Calculated properties

Formula	Space group	System	Method	Remark	Result
amorphous-phase GeS<sub>2</sub>	-	reaction S-S + NH3 → S-NH2 + H-S of one molecule with one S-S bond, search over bonds of this kind, lowest result	r2SCAN+rVV10	barely checked against measurements; a learned potential made the glass; probably about 0.2 eV too low, to judge by coupled cluster on molecules	relative TS energy ΔE<sub>TS</sub> (w.r.t. the gas-phase reactant and guest-free glass) 0.43 eV
As on Ga's site with added H near the interface of Al2O3 on As-terminated In0.5Ga0.5As(001)	-	5.5 Å below the upper Al<sub>2</sub>O<sub>3</sub>/As-terminated In<sub>0.5</sub>Ga<sub>0.5</sub>As(001) interface (interface 1), in the In<sub>0.5</sub>Ga<sub>0.5</sub>As	HSE06	one site in one model; not checked against measurements	detachment energy of hydrogen as a free atom, with the charge state staying at 0 1.63 eV
Ru-site Mn in the Σ5 (210)/[001] symmetric tilt GB of RuAl with the CsCl structure	-	solute coverage 0.84 atoms/nm²	r2SCAN + Landauer transport	this method missed its lab check on pure metals' clean boundaries; what a magnetic solute adds depends strongly on the functional; may not be converged	specific resistance for spin-up electrons 4.01 fΩ m²; AR_↓ 3.97 fΩ m²
OsSi	Pm-3m	free-standing 0.94 nm diameter [100] nanowire, 16 atoms per repeat, as Os8Si8, 300 K, current along the wire	PBEsol + non-self-consistent spin-orbit coupling on rescaled r2SCAN geometries	not checked against measurements; functionals differ widely on its moments; its moments gain little, and may vanish with more k-points	ballistic conductance G<sub>b</sub> with E<sub>F</sub> shifted by -0.2 eV 7.79 G₀; ballistic conductance G<sub>b</sub> with E<sub>F</sub> shifted by -0.1 eV 7.87 G₀; ballistic conductance G<sub>b</sub> with E<sub>F</sub> shifted by +0.1 eV 6.11 G₀; ballistic conductance G<sub>b</sub> with E<sub>F</sub> shifted by +0.2 eV 7.14 G₀
α-Al<sub>2</sub>O<sub>3</sub>	R-3c	substitutional magnesium impurity at the aluminum site neighboring a substitutional yttrium impurity at the aluminum site, charge +2, spin 3/2, about C1 symmetry, nucleus: Mg with 5 O at 1.89 to 2.41 Å, part of the defect, 2.52 Å from the atom with the most spin	DD-PBE0 on HSE06 geometries	the isotropic part lacks core polarization	isotropic hyperfine constant a(²⁵Mg) 1.66 MHz; b(²⁵Mg) = (A∥ − a)/2 -0.06 MHz
monoclinic HfO2	P21/c	Mg on Hf's site next to Y on Hf's site, charge -1, atom: Y with 7 O at 2.17 to 2.85 Å, part of the defect	r²SCAN	-	net Bader charge on Y in the ground state 2.22 e
Ge(100)(2×1) with two Br atoms per dimer (one on each Ge)	-	etch step (*Ge)2(*GeBr)GeBr + MeOH(g) → (*Ge)2(*GeBr)Ge(OCH3) + HBr(g) (MeOH replacing Br), simulation cell of 1.28 nm²	rev-vdW-DF2//r2SCAN+rVV10	not checked against measurements	binding energy of the reactant to the surface (negative if bound) -0.20 eV; energy of reaction for infinitely separated reactants and products 0.64 eV; reaction energy before product desorption (relative to isolated reactants) 0.41 eV; desorption energy of the gas-phase product 0.23 eV
interstitial carbon near the interfaces of SiO<sub>2</sub> with the two polar faces of 4H-SiC (model 3)	-	5.0 Å deep in a-SiO<sub>2</sub> on C-face 4H-SiC (000-1), interface 2, bonded to 1 O and 1 Si in charge state +2, to 1 O and 2 Si in charge state -2	HISS	one site in one model; one charge is only metastable; includes a wider rearrangement of the stack; the defect moves or rebonds away from this site; the same calculation in HSE06 missed its lab check	ε(-1/-2) − E<sub>VBM</sub>, 4H-SiC 5.08 eV
ordered In<sub>0.25</sub>Al<sub>0.75</sub>As	P-43m	substitutional phosphorus impurity at the aluminum site, ordered phase of the alloy	HSE06	a charge may not be stable	lower end of the stable charge-state range -2 e
Ti2AlN	P63/mmc	Mn on Ti's site	r²SCAN	-	Bader charge on Mn 0.44 e; μ(Mn) 3.29 Bohr magnetons; defect relaxation volume -1.7 Å³; nearest Mn–N separation 2.12 angstrom; nearest Mn–Al separation 2.75 angstrom
Al(C<sub>2</sub>H<sub>5</sub>)<sub>3</sub>* → Al(C<sub>2</sub>H<sub>5</sub>)<sub>2</sub>* + C<sub>2</sub>H<sub>5</sub>* step on a mixed Al/Ir-terminated IrAl(110) slab carrying 9.8 co-adsorbed F per nm²	-	in-plane cell area 1.02 nm²	rev-vdW-DF2	the layer has a lower arrangement that the search missed; the saddle has no imaginary mode on a rigid slab; the surface itself rearranges; the search may have missed a lower arrangement of the layer; may include a further rebuilding of the surface	stretched Al-C bond length in the TS geometry (bond breaking) 2.43 angstrom; net Bader charge of the adsorbate at the transition state 1.17 e; ZPE difference between transition state and initial state -0.01 eV
monoclinic ZrO<sub>2</sub>	-	substitutional lanthanum impurity at the zirconium site neighboring a substitutional scandium impurity at the zirconium site, charge -1, spin 1/2, about C1 symmetry, nucleus: Zr with 7 O at 2.02 to 2.37 Å, 2.09 Å from the atom with the most spin	DD-PBE0 on HSE06 geometries	this charge is never the stable one; the isotropic part lacks core polarization	anisotropic component (A∥ − A<sub>iso</sub>)/2 of the ⁹¹Zr hyperfine tensor -0.64 MHz
gaseous SiH2(OEt)2	-	name: diethoxysilane	binary-encounter-Bethe (BEB) theory on G0W0 levels//ωB97X-D3(BJ)	not checked against measurements	incident electron energy at maximum ionization cross section 78 eV
OH-terminated α-cristobalite SiO<sub>2</sub>(101) with 4.9 OH nm⁻² as single silanols	-	reaction O-InMe2* + H2Se → O-InMe(SeH)* + CH4 (co-reactant's ligand exchange; following O-H* + InMe3 → O-InMe2* + CH4; the grafted In is bonded to one O and one OH of the surface), in-plane supercell area of 1.63 nm²	HSE06-D3(BJ)//r2SCAN+rVV10	not checked against measurements	initial-state adsorption energy ΔE<sub>ads</sub> (negative if energetically favourable) -0.50 eV; energy of reaction ΔE<sub>r</sub> (reactants and products both separated) -1.49 eV; overall reaction energy at the most favourable site found (isolated reactants → isolated products) -1.58 eV; reaction energy ΔE<sub>r</sub> before product desorption, referenced to the separated reactants -1.65 eV; desorption energy of the gas-phase product 0.15 eV
Si	-	indium substitutional neighboring the chromium interstitial, charge 0, spin 5/2, about C3v symmetry, nucleus: Si with 4 Si at 2.35 to 2.36 Å, 4.52 Å from the atom with the most spin, mean of 3 alike	HSE06	the isotropic part lacks core polarization	²⁹Si isotropic hyperfine coupling constant -2.95 MHz; A<sub>dip</sub>(²⁹Si) (A∥ = A<sub>iso</sub> + 2A_dip) -0.20 MHz
Si<sub>0.5</sub>Ge<sub>0.5</sub>(100) p(2×2) buckled-dimer surface with 6.5 H atoms nm⁻² adsorbed on the initially clean surface	-	surface area of 1.23 nm² per cell	r2SCAN+rVV10	one random arrangement of the alloy	broken back-bond count per simulation cell 0
amorphous indium gallium zinc oxide with an atomic ratio of In:Ga:Zn = 3:1:1	-	O atom (bonded to 2 In, 1 Ga and 1 Zn; 3.81 Å from the defect) at interstitial H (charge -1; as a hydroxyl; nearest metals Ga at 2.4 Å, In at 2.5 Å, In at 2.6 Å, Ga at 2.9 Å and In at 3.1 Å)	LAK on r2SCAN geometries	such values missed their lab check; a learned potential made the glass; it may ionize in a larger cell; metals trap two of the electrons, and in HSE06 such forms are almost never as stable as charge +1; includes a lasting rearrangement of the glass	¹⁷O quadrupolar coupling constant C_Q -2.03 MHz
non-crystalline Ga-Zn oxide of metal composition Ga:Zn = 1:5	-	O atom (bonded to 2 Ga and 2 Zn; 2.91 Å from the defect) at an O vacancy holding one H (charge +1; as H on metal; the missing O was bonded to 1 Ga and 2 Zn; nearest metals Ga at 1.8 Å, Zn at 1.9 Å, Zn at 2.4 Å, Zn at 3.3 Å and Zn at 3.6 Å)	r²SCAN	not checked against measurements; a learned potential made the glass; without the cell's charged background, about 0.2 eV higher per unit of positive charge; with the core hole its sign may differ	initial-state O 1s core-level binding energy shift relative to the O average in the defect-free film 0.87 eV; ΔE<sub>B</sub>(O 1s, initial state) with respect to the same site in the defect-free cell 0.10 eV
gaseous Pd(OH)(dmap)	-	name: (1-dimethylamino-2-propoxo)(hydroxo)palladium	ωB97M-V//ωB97X-D3(BJ)	-	O 2p character of the orbital vacated on vertical ionization 64 %; Pd 4d character of the orbital vacated on vertical ionization 24 %; H 1s character of the orbital vacated on vertical ionization 6 %; root-mean-square radius of the orbital emptied on vertical ionisation 1.6 angstrom
non-crystalline In-Zn oxide of metal composition In:Zn = 2:1	-	hydroxyl's O at interstitial H (charge +1)	LAK with a full core hole on r2SCAN geometries	such values missed their lab check; a learned potential made the glass; some sites aren't minima in HSE06; some sites include a lasting rearrangement of the glass	1σ of the O K-edge XANES centroid (N = 32 sites) 0.24 eV; E<sub>centroid</sub> (O K-edge XAS, 528–548 eV, 1 eV broadening, calibrated to expt. ZnO peak, avg. of the 5 sites bonded to 2 In) 539.34 eV; centre of gravity of the oxygen K-edge absorption spectrum in the range 528–548 eV (broadened by 1 eV, calibrated to the experimental ZnO peak), mean for the 10 sites with 2 In and 1 Zn nearest neighbours 539.34 eV; E<sub>centroid</sub> (O K-edge XAS, 528–548 eV, 1 eV broadening, calibrated to expt. ZnO peak, avg. of the 10 sites bonded to 3 In) 539.24 eV; centre of gravity of the oxygen K-edge absorption spectrum in the range 528–548 eV (broadened by 1 eV, calibrated to the experimental ZnO peak), mean for the 3 sites with 1 In and 1 Zn nearest neighbours 539.10 eV; centre of gravity of the oxygen K-edge absorption spectrum in the range 528–548 eV (broadened by 1 eV, calibrated to the experimental ZnO peak), mean for the 4 sites with 1 In and 2 Zn nearest neighbours 539.17 eV
non-crystalline In-Ga oxide of metal composition In:Ga = 1:5	-	Ga atom (bonded to 4 O at 1.80 to 1.88 Å) (the lower in coupling of 2 such), non-defective cell, melt-quench realization 3	LAK on r2SCAN geometries	such values missed their lab check; a learned potential made the glass	C_Q(⁷¹Ga) -13.2 MHz
GaN	-	substitutional boron impurity at the gallium site neighboring a substitutional calcium impurity at the gallium site, spin magnetic moments of 2 and 1 μB in charge states +1 and 0, respectively	HISS + one-dimensional multiphonon theory with HSE06 coupling	the same atoms are lower as another defect; such values missed their lab check badly, and real capture can be far faster	hole capture cross section by direct multiphonon emission at room temperature for the defect in charge state 0 1.2e-14 cm²
bare InP(110) surface	-	surface In atom (bonded to 2 P, and to O of the adsorbate; 0.6 Å below the adsorbate-free surface's top heavy atom) beside reacted RuO4 (split into O3Ru (on In and P) and O (on In and P)), adsorbed at a surface density of 0.68 × 10¹⁴ per cm²	HSE06 ΔSCF on r2SCAN+rVV10 geometries	its lab check passed, but had no case like this; other products may be lower	XPS chemical shift of In 3d5/2 from the substrate component 0.87 eV
zircon-type ZrSiO<sub>4</sub>	-	substitutional nitrogen impurity at the oxygen site neighboring a substitutional phosphorus impurity at the silicon site, charge 0, Cs symmetry, local vibrational mode: the 2nd highest of 2, in a phonon gap	PBEsol at r2SCAN's lattice	its lab check passed, but had no case like this; may lie within the host's longitudinal optical band	harmonic frequency 674 cm⁻¹